DFT results

HSE03 run on NaLiO8Cl2 (No. 38), -1.2% biaxial strain parallel to (100) finished: theoretical Eg = 7.11 eV
DFT-PBEsol run on In2Ga3AlSb6 (No. 156) (remark: doubtful) finished: C44 = 22.72 GPa, Hill-averaged Poisson ratio = 0.313, estimated Vickers hardness (empirical correlation) = 3.101 GPa, polycrystalline longitudinal sound velocity = 3.740 km/s, vt (polycrystal) = 1.950 km/s, Debye temperature from elastic wave velocities = 207.6 K
DFT (LDA) run on NbWSi (No. 189), constrained to the NbMnSi lattice finished: density of states within about 0.2 eV of the Fermi energy = 0.371 states/eV per atom
DFT-PBE run on Mo2Cr21B6 (No. 225) finished: total magnetic moment per atom = 0.05 μB/atom
PET-OMAD-S (machine-learned potential) run on HfOsSi (P-62m), -1.2% uniaxial strain along [11-20] finished: atomic volume = 15.3 Å^3/atom
DFT-PBE run on Tl (P63/mmc), +0.5% biaxial strain in the (0001) plane (remark: doubtful: the k-mesh, or the interpolation on it, may be too coarse; without LO-TO splitting) finished: highest Γ-point phonon frequency = 80 cm-1
MACE-MPA-0 (machine-learned potential) run on InGa2As2Sb (No. 156) finished: ΔHf = -0.18 eV atom⁻¹
DFT (LDA) run on AgCuAl (No. 156) finished: density of states within about 0.2 eV of the Fermi energy = 0.294 states/eV per atom, mean Fermi velocity ⟨vF⟩ = 9.395 10⁵ m/s